Simulation summary

compound & space group & case & theory & cell volume per atom [A^3/atom] \\
\hline
CoPdNi2Ge2Si2 & #25 & superlattice with 1/1 periodicity & DFT-PBEsol & 12.6 \\